Computed values

RaTe2 (C2/c), temperature: 300, doping: 20 by a constant relaxation time in r2SCAN with spin-orbit coupling => Seebeck coefficient with 10²⁰ electrons per cm³ at 300 K from the bands alone -215 μV/K, Seebeck coefficient with 10²⁰ holes per cm³ at 300 K from the bands alone 230 μV/K
Cu1 K2 P1 (Cmcm), temperature: 300, doping: 20 by a constant relaxation time in r2SCAN => Seebeck coefficient with 10²⁰ electrons per cm³ at 300 K from the bands alone -73 μV/K, Seebeck coefficient with 10²⁰ holes per cm³ at 300 K from the bands alone 247 μV/K
LiZrIrSn (F-43m), temperature: 300, doping: 20 by a constant relaxation time in r2SCAN => Seebeck coefficient with 10²⁰ electrons per cm³ at 300 K from the bands alone -335 μV/K, Seebeck coefficient with 10²⁰ holes per cm³ at 300 K from the bands alone 254 μV/K
RbNaIn2Te4 (I422), temperature: 300, doping: 20 by a constant relaxation time in r2SCAN with spin-orbit coupling => Seebeck coefficient with 10²⁰ electrons per cm³ at 300 K from the bands alone -51 μV/K, Seebeck coefficient with 10²⁰ holes per cm³ at 300 K from the bands alone 194 μV/K